DFT results

r2SCAN meta-GGA predicts that Cu substituting for Si at the coincidence interface of Pnma NiSi(010) with Ta-terminated WC-type TaN(0001) (most stable site, one solute atom per 1.42 nm², matched at 5:19 surface cells, rotated by 7.4°, TaN strained by 3.5% and -3%) (remark: an idealized interface, with no sites tried inside the TaN) has a closest Cu-Ni separation at the solute atom of 2.44 Å, a closest Cu-Si separation at the solute atom of 2.50 Å, a closest Cu-Ta separation at the solute atom of 2.58 Å, an atoms-in-molecules (AIM) charge of the Cu solute atom of -0.20 e and a Cu solute Voronoi volume of 13.4 Å^3.